DFT results

Br<sub>6</sub>RbTlW [P-31c, No. 163] was studied in r2SCAN+U+rVV10, where its field gradient Vzz (Rb) equals 1.56 ×10²¹ V/m², its field gradient's asymmetry (Rb) equals 0.00, its quadrupole coupling size (Rb) equals 5.03 MHz, its highest NQR line (Rb) equals 2.51 MHz, its field gradient Vzz (Tl) equals 7.69 ×10²¹ V/m² and its field gradient's asymmetry (Tl) equals 0.00. Within HSE06, Zn(NO<sub>3</sub>)<sub>2</sub> (zinc nitrate) [R3, No. 146] is found to have a calculated band gap of 3.5 eV. AuPd<sub>4</sub>Sn [C2/m, No. 12] was studied in r²SCAN, where its interband ε2 (0.5 eV) equals 52, its interband ε2 (0.75 eV) equals 44, its interband ε2 (1 eV) equals 33, its interband ε2 (1.25 eV) equals 26, its interband ε2 (1.5 eV) equals 22 and its interband ε2 (2 eV) equals 15. Within r²SCAN, AuCu<sub>2</sub>Pt<sub>2</sub> [Cmmm, No. 65] is found to have a reflectance (450 nm) of 59 %, a reflectance (550 nm) of 66 %, a reflectance (633 nm) of 70 % and a reflectance (650 nm) of 71 %. PuRa<sub>2</sub>S<sub>6</sub> [P4<sub>2</sub>/nmc, No. 137] was studied in r2SCAN+rVV10, where its sizes of spin moments (with spin-orbit coupling, Pu) equals 3.94 μB. Ca<sub>4</sub>LaPd<sub>2</sub> [P2<sub>1</sub>/m, No. 11] was studied in r²SCAN, where its resistivity times mean free path along worst axis equals 32.1 ×10⁻¹⁶ Ω m². Within r2SCAN+rVV10, Rb2CaCuBr6 [P4/mmm] is found to have a net magnetic moment of 0.0 μB per atom. Ca<sub>6</sub>InPd<sub>5</sub> [Immm, No. 71] was studied in r²SCAN, where its interband ε2 (0.5 eV) equals 62, its interband ε2 (0.75 eV) equals 54, its interband ε2 (1 eV) equals 38, its interband ε2 (1.25 eV) equals 24, its interband ε2 (1.5 eV) equals 16 and its interband ε2 (2 eV) equals 7.4.